Formula  Space group  System  Theory  Remark  Surface energy per unit area [J/m2]
ZnInAlTe$_4$ (zinc indium aluminum telluride)  I-4  (102)-oriented surface  r2SCAN+rVV10  -  0.5
CeMoN$_2$ (cerium molybdenum nitride)  Pnma  (110)-oriented surface  r2SCAN  -  1.8
PdIn31Te16Se32  P1  (10-1) surface  r2SCAN+rVV10  -  0.4
MnFeSi$_2$ (manganese iron silicide)  P2$_1$  (011)-oriented surface  r2SCAN  -  1.8
ZnSn(BO3)2  R-3  (0001) surface  r2SCAN  -  0.9
RbGdCdSe$_3$ (rubidium gadolinium cadmium selenide)  Cmcm  (011)-oriented surface  r2SCAN+rVV10  -  0.5
AlSiCN(11-20)  P3m1  -  r2SCAN  -  2.7
Ca-Au compound Ca$_{13}$Au$_7$  R-3  (11-20)-oriented surface  r2SCAN  -  0.6
wurtz-stannite Li$_2$CdGeS$_4$(120)  -  -  r2SCAN+rVV10  -  0.4
Lu-Rh-Hg compound Lu$_2$RhHg  P4/mmm  (103)-oriented surface  r2SCAN  -  1.2
Pd-In-Bi compound Pd$_{12}$InBi$_3$  P4/mmm  (001)-oriented surface  r2SCAN  -  1.1
Bi$_5$Fe$_2$O$_{12}$ (bismuth iron oxide)  C2/m  (001)-oriented surface  r2SCAN  -  0.4
Pb$_3$GeTe$_4$(111)  P4/mmm  -  r2SCAN+rVV10  perhaps lowered by a distortion  0.3
AgIn$_3$Sb$_2$Te$_2$(111)  Cmm2  -  r2SCAN+rVV10  -  0.5
ScFe$_4$Si$_2$ (scandium iron silicide)  Pnnm  (210)-oriented surface  r2SCAN  -  2.3
murdochite-type Mg$_6$MnO$_8$(100)  -  -  r2SCAN+U+rVV10  -  1.3
Fe4Ni  R-3m  (01-15) surface  r2SCAN  -  2.4
Ti-V-Mo compound TiVMo$_2$  Fm-3m  (211)-oriented surface  r2SCAN  -  2.7
Cu$_2$CdSiSeS$_3$(001)  Cm  -  r2SCAN  may be polar  1.0
Dy-Cu-Ga compound Dy$_4$Cu$_3$Ga  R-3m  (01-18)-oriented surface  r2SCAN  -  1.2
Na$_2$Ga$_4$O$_7$ (sodium gallium oxide)  P-31m  (10-10)-oriented surface  r2SCAN+rVV10  -  1.1
Zr-Pd-Cu compound ZrPd$_2$Cu  Pmmn  (012)-oriented surface  r2SCAN  -  1.9
Bi4ZnO9  P2/c  (001) surface  r2SCAN  may be polar  0.7
ThAu2  P6/mmm  (0001) surface  r2SCAN+rVV10  -  1.5